First-principles data

rock-salt PbSe in Fm-3m, Fe on Pb's site by r2SCAN+rVV10 → nearest-neighbour distance d<sub>NN</sub> of Fe (neighbour: Se), charge +1 2.47 angstrom, distance of the Fe atom from the lattice site, charge +1 0.53 angstrom, nearest-neighbour distance d<sub>NN</sub> of Fe (neighbour: Se), charge 0 2.56 angstrom, distance of the Fe atom from the lattice site, charge 0 0.59 angstrom